Simulation summary

Crystal; Space group; Theory; Result
Pd4InSn; C2/m; r2SCAN meta-GGA; "Pd–In nearest-neighbor distance 2.77 Å; Pd–Sn nearest-neighbor distance 2.77 Å"
KLiZrTe3; P2_1/m; r2SCAN+rVV10; "Li–Te nearest-neighbor distance 2.71 Å; Zr–Te nearest-neighbor distance 2.83 Å; K–Te nearest-neighbor distance 3.49 Å"